Compound	Space group	Method	Remark	E_f [eV atom⁻¹]
AgInSTe	I2_12_12_1	PET-MAD-S 1.6 (machine-learned potential)	-	-0.46
InAlPAs	Cc	PBEsol	-	-0.35
B4N3P	P3m1	PET-MAD-S 1.6 (machine-learned potential)	doubtful: it includes the strain energy of another functional's geometry	-0.76
Li2AgF3	C2/m	BLYP	doubtful: it relaxed to a cell whose proportions differ from the given one's by over 8%	-2.55
Sn2CGe	R3m	PBE	-	0.65
Zn2SnSiO6	P21/c	r2SCAN	-	-2.00
PbAs2S4	Pnma	PBE	-	-0.24
Ta6CN2	P-31c	rSCAN	doubtful: it includes the strain energy of another functional's geometry	-0.96
AuSbAsCl	P3m1	LDA	doubtful: it includes the strain energy of another functional's geometry	-0.03
PtNiGe3	P3m1	LDA	doubtful: it includes the strain energy of another functional's geometry	-0.18
BP2N	Pmm2	r2SCAN	doubtful: it includes the strain energy of another functional's geometry	0.37
TiVC	R3m	MACE-MPA-0 (machine-learned potential)	-	-0.54